First-principles data

| crystal | space group | functional | result |
|---|---|---|---|
| Ti4Pd3Cu4 | Immm | DFT (r2SCAN) | mean Bader basin volume V_Bader of Ti 10.3 Å3; mean Bader basin volume V_Bader of Pd 19.0 Å3; mean Bader basin volume V_Bader of Cu 14.3 Å3 |
| Ba2Pd6BiP | Pmmn, #59 | DFT (r2SCAN) | mean Bader basin volume V_Bader of Ba 25.9 Å3; mean Bader basin volume V_Bader of Pd 22.2 Å3; mean Bader basin volume V_Bader of Bi 27.5 Å3; mean Bader basin volume V_Bader of P 13.3 Å3 |
| CaBi4Si3O13 | P6_3, #173 | DFT (r2SCAN) | mean Bader basin volume V_Bader of Ca 11.7 Å3; mean Bader basin volume V_Bader of Bi 18.0 Å3; mean Bader basin volume V_Bader of Si 2.8 Å3; mean Bader basin volume V_Bader of O 14.8 Å3 |
| Cr5P3 | I4/mcm, #140 | DFT (r2SCAN) | mean Bader basin volume V_Bader of Cr 9.9 Å3; mean Bader basin volume V_Bader of P 15.6 Å3 |
| Ir2TiGe | I4/mmm, #139 | DFT (r2SCAN) | mean Bader basin volume V_Bader of Ir 18.1 Å3; mean Bader basin volume V_Bader of Ti 8.6 Å3; mean Bader basin volume V_Bader of Ge 12.7 Å3 |
| Ti2MnPd9 | P4/mmm, #123 | DFT (r2SCAN) | mean Bader basin volume V_Bader of Ti 9.5 Å3; mean Bader basin volume V_Bader of Mn 11.2 Å3; mean Bader basin volume V_Bader of Pd 16.4 Å3 |
| SrCa5Sb4 | C2/m, #12 | r2SCAN+rVV10 | mean Bader basin volume V_Bader of Sr 21.5 Å3; mean Bader basin volume V_Bader of Ca 16.9 Å3; mean Bader basin volume V_Bader of Sb 59.7 Å3 |
| LaMgPt2 | R-3m, #166 | DFT (r2SCAN) | mean Bader basin volume V_Bader of La 21.4 Å3; mean Bader basin volume V_Bader of Mg 6.1 Å3; mean Bader basin volume V_Bader of Pt 29.4 Å3 |
| Mg3Rh2Ag | P4/mmm | DFT (r2SCAN) | mean Bader basin volume V_Bader of Mg 5.4 Å3; mean Bader basin volume V_Bader of Rh 26.0 Å3; mean Bader basin volume V_Bader of Ag 25.9 Å3 |
| PrCuAl | P-62m, #189 | DFT (r2SCAN) | mean Bader basin volume V_Bader of Pr 21.6 Å3; mean Bader basin volume V_Bader of Cu 22.3 Å3; mean Bader basin volume V_Bader of Al 18.6 Å3 |
| C12H16AgBF4N4O2 | P-4, #81 | r2SCAN+rVV10 | mean Bader basin volume V_Bader of Ag 20.5 Å3; mean Bader basin volume V_Bader of B 1.0 Å3; mean Bader basin volume V_Bader of C 8.4 Å3; mean Bader basin volume V_Bader of O 15.3 Å3; mean Bader basin volume V_Bader of N 19.7 Å3; mean Bader basin volume V_Bader of H 6.2 Å3 |
| V2Ni9Ge | P4/mmm, #123 | DFT (r2SCAN) | mean Bader basin volume V_Bader of V 9.1 Å3; mean Bader basin volume V_Bader of Ni 11.2 Å3; mean Bader basin volume V_Bader of Ge 12.7 Å3 |
| C11H10O4 | P-1, #2 | r2SCAN+rVV10 | mean Bader basin volume V_Bader of C 9.4 Å3; mean Bader basin volume V_Bader of H 5.9 Å3; mean Bader basin volume V_Bader of O 15.6 Å3 |
| CsTa3O6(SeO3)2 | P-3m1, #164 | DFT (r2SCAN) | mean Bader basin volume V_Bader of Cs 37.0 Å3; mean Bader basin volume V_Bader of Ta 9.1 Å3; mean Bader basin volume V_Bader of Se 14.7 Å3; mean Bader basin volume V_Bader of O 15.6 Å3 |
| AgInSe2 | P3m1, #156 | r2SCAN+rVV10 | mean Bader basin volume V_Bader of Ag 23.3 Å3; mean Bader basin volume V_Bader of In 22.5 Å3; mean Bader basin volume V_Bader of Se 32.8 Å3 |
| ErAu3Al7 | R-3c | DFT (r2SCAN) | mean Bader basin volume V_Bader of Er 16.3 Å3; mean Bader basin volume V_Bader of Au 36.1 Å3; mean Bader basin volume V_Bader of Al 10.0 Å3 |